compound & system & theory & remark & bond length between adsorbate Br and surface Al [Å] & z − z(top heavy atom of the adsorbate-free surface) [Å] \\
\hline
clean amorphous Al$_2$O$_3$ & Br atom (bonded to Al of the surface) of reacted HBr (split into Br (on Al) and H (on O)), at a coverage of 0.90/nm² & r²SCAN+rVV10 & one small patch, and a learned potential made the glass; other products may be lower & 2.28 & 2.0 \\